Computed values

VMnFr₂S₄ (C2/c) was studied in r2SCAN+rVV10, where its formation energy relative to the convex hull equals 14 meV/atom, its density equals 4.62 g/cm^3 and its formation energy per atom including spin-orbit coupling equals -1.319 eV/atom.
Pt8Al2Ge (C2/m) was studied in r²SCAN, where its density of electronic states at ε_F equals 0.38 per eV per atom.
Within r²SCAN, Zr₄CaS₈ (C2/m) is found to have a 44 component of the elastic stiffness tensor in Voigt notation of 14.1 GPa, a 55 component of the elastic stiffness tensor in Voigt notation of 15.7 GPa, a 66 component of the elastic stiffness tensor in Voigt notation of 43.1 GPa, a 15 component of the elastic stiffness tensor in Voigt notation of 0.6 GPa, a 25 component of the elastic stiffness tensor in Voigt notation of -1.3 GPa and a 35 component of the elastic stiffness tensor in Voigt notation of 1.6 GPa.
Within r²SCAN, Pd₁₄TaSc (P4/mmm) is found to have an occupation n_3d per Sc atom of 1.7, a normalized first moment of the occupied Sc 3d projected density of states about E_F of -2.80 eV, an occupation n_5d per Ta atom of 3.5, a normalized first moment of the occupied Ta 5d projected density of states about E_F of -3.43 eV, an occupation n_4d per Pd atom of 9.3 and a normalized first moment of the occupied Pd 4d projected density of states about E_F of -2.72 eV.